Simulation summary

Formula	Space group	Case	Method	Result	experiment
Pb4C3Ge	R3m, no. 160	-	r2SCAN+rVV10	density 9.091 g/cm³; mean distance to the nearest neighbour 2.344 Å; lattice constant a 3.868 Å; lattice constant c 39.65 Å; mean distance from the Pb site to its first shell of neighbours 2.333 Å	-
TaSi	Cmmm	-	DFT (PBEsol)	density 11.27 g/cm³; mean distance to the nearest neighbour 2.578 Å; lattice constant a 3.535 Å; lattice constant b 4.641 Å; lattice constant c 3.754 Å; mean distance from the Ta site to its 12 nearest neighbours 2.827 Å	-
Zn2ScAl3O8	Cm, no. 8	-	DFT (PBEsol)	density 4.337 g/cm³; mean distance to the nearest neighbour 1.914 Å; lattice constant a 17.25 Å; lattice constant b 3.129 Å; lattice constant c 5.485 Å; β of the conventional cell 95.82 °	-
GdLaPd4	F-43m, no. 216	-1% equibiaxial strain in (001)	DFT (PBEsol)	density 10.68 g/cm³; mean distance to the nearest neighbour 2.836 Å; shortest distance from La to its first shell of neighbours 3.158 Å; longest distance from La to its first shell of neighbours 3.316 Å; strain normal to the (001) plane 1.314 %	-
SnTaSeTe3	P3m1	-	rev-vdW-DF2	density 7.499 g/cm³; mean distance to the nearest neighbour 2.860 Å; lattice constant a 3.688 Å; lattice constant c 14.32 Å; mean distance from the Sn site to its 6 nearest neighbours 3.001 Å	-
Sr2ZrNbO6	P4/mmm, no. 123	-	DFT (PBE)	density 5.409 g/cm³; mean distance to the nearest neighbour 2.215 Å; lattice constant a 4.117 Å; lattice constant c 8.249 Å; mean distance from the Nb site to its 5 nearest neighbours 2.042 Å	-
matlockite-type SrFBr	-	-	DFT (PBEsol)	density 4.854 g/cm³; mean distance to the nearest neighbour 2.730 Å; lattice constant a 4.185 Å; lattice constant c 7.288 Å; mean distance from the Br site to its 13 nearest neighbours 3.386 Å	a = 4.218, c = 7.337 Å (PbFCl type)
cubic SrTiO3	Pm-3m	-1% biaxial strain in the (001) plane	DFT-LDA	density 5.367 g/cm³; mean distance to the nearest neighbour 2.076 Å; shortest distance from O to its first shell of neighbours 1.911 Å; longest distance from O to its first shell of neighbours 1.942 Å; strain normal to the (001) plane 0.595 %	unstrained SrTiO3 (Pm-3m): density = 5.04 g/cm³
SnO2	C2, no. 5	-	DFT (PBEsol)	density 3.116 g/cm³; mean distance to the nearest neighbour 1.942 Å; lattice constant a 8.683 Å; lattice constant b 14.10 Å; lattice constant c 5.732 Å; β of the conventional cell 113.7 °	SnO2 (tetragonal, hexagonal or orthorhombic): density = 6.95 g/cm³
TiIrCo2Si4	Pm	-	DFT (PBEsol)	density 7.925 g/cm³; mean distance to the nearest neighbour 2.397 Å; lattice constant a 5.122 Å; lattice constant b 3.681 Å; lattice constant c 5.685 Å; β of the conventional cell 113.2 °	-
ScLaO3	C2/c, no. 15	-	DFT (PBEsol)	density 5.869 g/cm³; mean distance to the nearest neighbour 2.134 Å; lattice constant a 9.902 Å; lattice constant b 5.693 Å; lattice constant c 9.875 Å; β of the conventional cell 109.5 °	ScLaO3 (perovskite, Pnma): density = 5.786 g/cm³ (from unit-cell volume)
Hg4SnSe4Te	R3m, no. 160	-	DFT (PBE)	density 8.709 g/cm³; mean distance to the nearest neighbour 2.889 Å; lattice constant a 4.194 Å; mean distance from the Hg site to its 6 nearest neighbours 2.963 Å	-